Calculations on atomic O adsorbed on Mo(110) precovered with 1.7 (Cp) per nm² (1.75 nm² cell) with optB88-vdW//rev-vdW-DF2 (remark: the same calculation in rev-vdW-DF2 missed its lab check on clean surfaces; the clean surface's cell may differ in width) yield a change in adsorption energy from the clean surface (positive if weaker) of 0.00 eV.

With rev-vdW-DF2, we obtain for HI adsorbed on O-precovered Ru(0001) with 11.8 O atoms per nm² (cell cross-section 1.02 nm^2) (remark: this method missed its lab check on clean surfaces; an adsorbed state may be short-lived) a change in adsorption energy from the clean surface (positive if weaker) of 0.22 eV.

With rev-vdW-DF2, we obtain for atomic H adsorbed on Ir(111) precovered with 1.2 (MeCp) per nm² (cell cross-section 1.61 nm^2) (remark: this method missed its lab check on clean surfaces; the clean surface's cell may differ in width) a change in adsorption energy from the clean surface (positive if weaker) of 0.08 eV.

Calculations on CH3OH adsorbed on CH2CHCH2-precovered Rh(111) with 3.0 CH2CHCH2 per nm² (cell cross-section 1.01 nm^2) with rev-vdW-DF2 (remark: this method missed its lab check on clean surfaces; it binds differently on the clean surface) yield a change in adsorption energy from the clean surface (positive if weaker) of 0.18 eV.